First-principles data

formula	system	functional	remark	result
an isolated pair of neutral H and Bi atoms	lowest electronic state found, spin-unrestricted	scalar-relativistic r²SCAN	-	net number of unpaired electrons at 1.3 Å 2; net number of unpaired electrons at 1.4 Å 2; net number of unpaired electrons at 1.5 Å 2
an isolated pair of neutral Kr and Tc atoms	lowest electronic state found, spin-unrestricted	scalar-relativistic MP2	unlike r2SCAN's	net number of unpaired electrons at 1.3 Å 1
an isolated pair of neutral In and Te atoms	lowest electronic state found, spin-unrestricted	scalar-relativistic r²SCAN	-	net number of unpaired electrons at 0.8 Å 3; net number of unpaired electrons at 0.9 Å 1; net number of unpaired electrons at 1 Å 1; net number of unpaired electrons at 1.1 Å 1; net number of unpaired electrons at 1.2 Å 1; net number of unpaired electrons at 1.3 Å 1
an isolated pair of neutral Na and La atoms	lowest electronic state found, spin-unrestricted	scalar-relativistic r²SCAN	-	net number of unpaired electrons at 0.2 Å 2; net number of unpaired electrons at 0.25 Å 2; net number of unpaired electrons at 0.3 Å 2; net number of unpaired electrons at 0.35 Å 2; net number of unpaired electrons at 0.4 Å 2; net number of unpaired electrons at 0.45 Å 2
La–Ir pair (neutral atoms, isolated)	for the lowest-energy unrestricted determinant found	scalar-relativistic Hartree-Fock	unlike r2SCAN's	net number of unpaired electrons at 0.6 Å 2; net number of unpaired electrons at 0.9 Å 2
an isolated pair of neutral Cr and Y atoms	lowest electronic state found, spin-unrestricted	scalar-relativistic ωB97M-V	unlike r2SCAN's	net number of unpaired electrons at 0.3 Å 1; net number of unpaired electrons at 1.5 Å 3
H–V pair (neutral atoms, isolated)	for the lowest-energy unrestricted determinant found	scalar-relativistic CCSD(T)	unlike r2SCAN's	net number of unpaired electrons at 0.45 Å 2; net number of unpaired electrons at 0.5 Å 2; net number of unpaired electrons at 0.6 Å 2; net number of unpaired electrons at 0.7 Å 2; net number of unpaired electrons at 0.8 Å 2
Tl–Pb pair (neutral atoms, isolated)	for the lowest-energy unrestricted determinant found	scalar-relativistic MP2	unlike r2SCAN's	net number of unpaired electrons at 2.2 Å 1
Pd–Bi pair (neutral atoms, isolated)	for the lowest-energy unrestricted determinant found	scalar-relativistic PBE0	unlike r2SCAN's	net number of unpaired electrons at 0.6 Å 3; net number of unpaired electrons at 2.2 Å 3
an isolated pair of neutral Nb and Hf atoms	lowest electronic state found, spin-unrestricted	scalar-relativistic r²SCAN	-	net number of unpaired electrons at 1.4 Å 1; net number of unpaired electrons at 1.5 Å 1; net number of unpaired electrons at 1.6 Å 1; net number of unpaired electrons at 2 Å 3; net number of unpaired electrons at 2.2 Å 3
an isolated pair of neutral F and Re atoms	lowest electronic state found, spin-unrestricted	scalar-relativistic r²SCAN	-	net number of unpaired electrons at 1.1 Å 0.00; net number of unpaired electrons at 1.2 Å 0.00; net number of unpaired electrons at 1.3 Å 0.00; net number of unpaired electrons at 1.4 Å 2; net number of unpaired electrons at 1.5 Å 4; net number of unpaired electrons at 1.6 Å 4
Si–Ni pair (neutral atoms, isolated)	for the lowest-energy unrestricted determinant found	scalar-relativistic r²SCAN	-	net number of unpaired electrons at 0.5 Å 2; net number of unpaired electrons at 0.6 Å 2; net number of unpaired electrons at 0.7 Å 2; net number of unpaired electrons at 0.8 Å 2; net number of unpaired electrons at 0.9 Å 2; net number of unpaired electrons at 1 Å 2
an isolated pair of neutral Ir and Pb atoms	lowest electronic state found, spin-unrestricted	scalar-relativistic r²SCAN	spin-contaminated, so the true ground state's may differ	net number of unpaired electrons at 0.45 Å 1
O–F pair (neutral atoms, isolated)	for the lowest-energy unrestricted determinant found	scalar-relativistic r²SCAN	the basis may hold a barely bound electron too tightly	net number of unpaired electrons at 0.7 Å 1
Sn–I pair (neutral atoms, isolated)	for the lowest-energy unrestricted determinant found	scalar-relativistic r²SCAN	-	net number of unpaired electrons at 0.35 Å 1; net number of unpaired electrons at 0.4 Å 1; net number of unpaired electrons at 0.45 Å 1; net number of unpaired electrons at 0.5 Å 1; net number of unpaired electrons at 0.7 Å 5; net number of unpaired electrons at 0.8 Å 3
an isolated pair of neutral Ne and Na atoms	lowest electronic state found, spin-unrestricted	scalar-relativistic CCSD(T)	unlike r2SCAN's	net number of unpaired electrons at 0.1 Å 1; net number of unpaired electrons at 0.45 Å 1; net number of unpaired electrons at 0.5 Å 1
Fe–Os pair (neutral atoms, isolated)	for the lowest-energy unrestricted determinant found	scalar-relativistic r²SCAN	-	net number of unpaired electrons at 0.3 Å 2; net number of unpaired electrons at 0.35 Å 2; net number of unpaired electrons at 0.4 Å 2; net number of unpaired electrons at 0.45 Å 2; net number of unpaired electrons at 0.5 Å 2; net number of unpaired electrons at 0.6 Å 4
He–Cs pair (neutral atoms, isolated)	for the lowest-energy unrestricted determinant found	scalar-relativistic r²SCAN	-	net number of unpaired electrons at 0.15 Å 1; net number of unpaired electrons at 0.2 Å 1; net number of unpaired electrons at 0.25 Å 1; net number of unpaired electrons at 0.3 Å 1; net number of unpaired electrons at 0.35 Å 1; net number of unpaired electrons at 0.4 Å 1
Cl–Se pair (neutral atoms, isolated)	for the lowest-energy unrestricted determinant found	scalar-relativistic r²SCAN	-	net number of unpaired electrons at 0.5 Å 5; net number of unpaired electrons at 0.6 Å 3; net number of unpaired electrons at 0.7 Å 3; net number of unpaired electrons at 0.8 Å 3; net number of unpaired electrons at 0.9 Å 1; net number of unpaired electrons at 1 Å 1
Sb–Hf pair (neutral atoms, isolated)	for the lowest-energy unrestricted determinant found	scalar-relativistic r²SCAN	spin-contaminated, so the true ground state's may differ	net number of unpaired electrons at 1.5 Å 1; net number of unpaired electrons at 1.6 Å 1; net number of unpaired electrons at 1.8 Å 1
Na–Ba pair (neutral atoms, isolated)	for the lowest-energy unrestricted determinant found	scalar-relativistic MP2	unlike r2SCAN's	net number of unpaired electrons at 0.9 Å 1
B–Pb pair (neutral atoms, isolated)	for the lowest-energy unrestricted determinant found	scalar-relativistic r²SCAN	-	net number of unpaired electrons at 0.2 Å 1; net number of unpaired electrons at 0.25 Å 1; net number of unpaired electrons at 0.3 Å 1; net number of unpaired electrons at 0.35 Å 1; net number of unpaired electrons at 0.4 Å 1; net number of unpaired electrons at 0.45 Å 1
V–Se pair (neutral atoms, isolated)	for the lowest-energy unrestricted determinant found	scalar-relativistic MP2	unlike r2SCAN's	net number of unpaired electrons at 1 Å 1; net number of unpaired electrons at 1.5 Å 1
He–Pt pair (neutral atoms, isolated)	for the lowest-energy unrestricted determinant found	scalar-relativistic ωB97M-V	unlike r2SCAN's	net number of unpaired electrons at 1.8 Å 0.00
an isolated pair of neutral Mg and Rb atoms	lowest electronic state found, spin-unrestricted	scalar-relativistic ωB97M-V	unlike r2SCAN's	net number of unpaired electrons at 0.7 Å 1
Na–Ru pair (neutral atoms, isolated)	for the lowest-energy unrestricted determinant found	scalar-relativistic r²SCAN	spin-contaminated, so the true ground state's may differ	net number of unpaired electrons at 0.2 Å 1; net number of unpaired electrons at 0.8 Å 1; net number of unpaired electrons at 1.6 Å 1
an isolated pair of neutral Se and Pd atoms	lowest electronic state found, spin-unrestricted	scalar-relativistic LDA	unlike r2SCAN's	net number of unpaired electrons at 0.3 Å 2; net number of unpaired electrons at 0.4 Å 0.00; net number of unpaired electrons at 1 Å 0.00
C–Tc pair (neutral atoms, isolated)	for the lowest-energy unrestricted determinant found	scalar-relativistic r²SCAN	-	net number of unpaired electrons at 1 Å 1; net number of unpaired electrons at 1.1 Å 1; net number of unpaired electrons at 1.3 Å 3; net number of unpaired electrons at 1.4 Å 3
Nb–Lu pair (neutral atoms, isolated)	for the lowest-energy unrestricted determinant found	scalar-relativistic r²SCAN	spin-contaminated, so the true ground state's may differ	net number of unpaired electrons at 1.4 Å 0.00; net number of unpaired electrons at 1.5 Å 0.00; net number of unpaired electrons at 1.6 Å 0.00; net number of unpaired electrons at 1.8 Å 0.00
Ga–Ta pair (neutral atoms, isolated)	for the lowest-energy unrestricted determinant found	scalar-relativistic PBE0	unlike r2SCAN's	net number of unpaired electrons at 0.35 Å 0.00; net number of unpaired electrons at 1.8 Å 0.00; net number of unpaired electrons at 2 Å 6
C–Cd pair (neutral atoms, isolated)	for the lowest-energy unrestricted determinant found	scalar-relativistic r²SCAN	-	net number of unpaired electrons at 0.45 Å 2; net number of unpaired electrons at 0.5 Å 2; net number of unpaired electrons at 0.6 Å 2; net number of unpaired electrons at 0.7 Å 2; net number of unpaired electrons at 0.8 Å 2; net number of unpaired electrons at 0.9 Å 2
an isolated pair of neutral Ba and Tl atoms	lowest electronic state found, spin-unrestricted	scalar-relativistic Hartree-Fock	unlike r2SCAN's	net number of unpaired electrons at 0.7 Å 7; net number of unpaired electrons at 0.8 Å 5; net number of unpaired electrons at 1 Å 3; net number of unpaired electrons at 1.8 Å 3; net number of unpaired electrons at 2 Å 3